Simulation summary

DFT (r2SCAN) predicts that NbTa5C4 (space group C2/m) has an atomic volume of 12.9 A^3/atom.

DFT (r2SCAN) gives BiMn3Zr2 (space group P6_3/mmc) an atomic volume of 19.0 A^3/atom.

r2SCAN+rVV10 gives Bi2InTe3 (space group P2/m) an atomic volume of 33.4 A^3/atom.

r2SCAN+rVV10 gives GaNiTe2 (space group P3m1) an atomic volume of 23.8 A^3/atom.

DFT (r2SCAN) gives YNiSi (space group P-6m2) an atomic volume of 18.1 A^3/atom.

DFT (r2SCAN) gives SnFe2CdAg4O8 (space group C2/m) an atomic volume of 13.6 A^3/atom.

r2SCAN+U gives zircon-type scandium orthoarsenate (space group I4_1/amd) (no spin) an atomic volume of 11.5 A^3/atom.

r2SCAN+rVV10 predicts that ScInSe3 (space group Cmc21) has an atomic volume of 26.6 A^3/atom.

DFT (r2SCAN) predicts that ZrCuYS4 (space group Imma) has an atomic volume of 21.7 A^3/atom.

r2SCAN+rVV10 predicts that Nb2Se5 (space group P2_1/m) has an atomic volume of 22.4 A^3/atom.

DFT (r2SCAN) predicts that Pd3Ge (space group I4/mcm) has an atomic volume of 14.9 A^3/atom.

rev-vdW-DF2 gives SnHfSe3 (space group R-3) an atomic volume of 27.6 A^3/atom.